formula & case & theory & remark & integrated IR absorption intensity per cell, polarised along the surface normal [km/mol] \\
\hline
α-cristobalite SiO2(101) with 4.9 single silanols per nm² & band of the C-H stretch of CH bonded to two C and Hf (5 modes per cell) at the reacting site before the step O-Hf(C5H5)(OH)2* + H2O → O-Hf(OH)3* + CpH (earlier: HfCp(NMe2)3 binds at O-H and loses NMe2 as HNMe2, then H2O replaces the grafted group's NMe2 with OH, releasing HNMe2 (twice)), 1.6 nm² cell & r2SCAN+rVV10 & not checked against measurements & 0.4 \\